Simulation summary

At the GGA-PBEsol level, rhombohedral GeTe (R3m, No. 160) (polar rhombohedral structure, in compression along [0001], other stresses relaxed) (remark: the structure may change to another form before the highest stress; past the first instability in r2SCAN) shows a true compressive stress (at 14% compressive strain) of 4.82 GPa, a true compressive stress (at 16% compressive strain) of 4.87 GPa, a true compressive stress (at 18% compressive strain) of 4.92 GPa, a true compressive stress (at 20% compressive strain) of 5.11 GPa, a true compressive stress (at 22% compressive strain) of 5.33 GPa and a true compressive stress (at 24% compressive strain) of 5.68 GPa. At the r²SCAN level, PtAl2 (Fm-3m) (fluorite-type structure, in compression along [100], other stresses relaxed) (remark: past the first instability in r2SCAN) shows a true compressive stress (at 24% compressive strain) of 65.1 GPa, a true compressive stress (at 26% compressive strain) of 78.6 GPa, a true compressive stress (at 28% compressive strain) of 94.1 GPa and a true compressive stress (at 30% compressive strain) of 111.2 GPa. According to GGA-PBEsol, cubic GaSb (F4̄3m, No. 216) (compressed along the [100] axis, cell otherwise free to relax) has a true compressive stress (at 0.8% compressive strain) of 0.46 GPa, a true compressive stress (at 2% compressive strain) of 1.12 GPa, a true compressive stress (at 4% compressive strain) of 2.15 GPa, a true compressive stress (at 6% compressive strain) of 3.07 GPa, a true compressive stress (at 8% compressive strain) of 3.81 GPa and a true compressive stress (at 10% compressive strain) of 4.36 GPa. At the RPBE level, CdTe (F-43m) (in compression along [100], other stresses relaxed) shows a true compressive stress (at 0.8% compressive strain) of 0.18 GPa, a true compressive stress (at 2% compressive strain) of 0.43 GPa, a true compressive stress (at 4% compressive strain) of 0.82 GPa, a true compressive stress (at 6% compressive strain) of 1.16 GPa, a true compressive stress (at 8% compressive strain) of 1.47 GPa and a true compressive stress (at 10% compressive strain) of 1.74 GPa.